## Y5InSe4 in I4/m
HSE06 results
calculated band gap: 0.00 eV

## Mg3PdCu2In3 in P-62m
r2SCAN results
calculated band gap: 0.00 eV

## Cs2Nd2PaS6 in C2/m
HSE06 results
remark: 4f levels left out
calculated band gap: 1.83 eV

## SrCoF4 in P2_1
r2SCAN+U results
calculated band gap: 3.96 eV

## AcAgHg2F8 in I-4m2
HSE06 results
calculated band gap: 2.51 eV

## Li2TaO3 in Fddd
HSE06 results
calculated band gap: 1.52 eV

## RbTaOI4 in C2
r2SCAN+rVV10 results
calculated band gap: 1.19 eV

## NiAl2O4 in Cm
HSE06 results
calculated band gap: 4.23 eV
experiment: NiAl2O4 (spinel, Fd-3m): optical gap 3.34 eV (ceramic, 298 K, UV-Vis absorption)

## C16H17AlBrNS in P-1
HSE06 results
calculated band gap: 3.44 eV

## CsRbSiTe2S in C2/m
HSE06 results
calculated band gap: 2.79 eV

## Bi4MnTe7 in C2/m
HSE06 results
calculated band gap: 1.17 eV

## Cu2C5NH4SBr in Pc
r2SCAN results
calculated band gap: 1.64 eV

## LiCuV4O12 in C2
r2SCAN results
calculated band gap: 0.92 eV

## RbCu2Sc3Te6 in C2/m
HSE06 results
calculated band gap: 0.64 eV

## Sc5Si6 in Cmmm
r2SCAN results
calculated band gap: 0.00 eV

## Ba2NpSe4 in Pbam
HSE06 results
calculated band gap: 1.95 eV